We ran rev-vdW-DF2 on CH3C(C)C(C)CH2(ads) → CH3C(C)C(C)CH(ads) + H(ads) on the Ru(10-11) surface and found that its C-H bond length in the transition state (breaking bond) is 1.65 Å, its abs(ν_imag) at the TS, rigid slab is 886 cm⁻¹, its net Bader charge of the adsorbate at the transition state is -1.38 e and its ΔE_ZPE‡ for the forward reaction is -0.16 eV.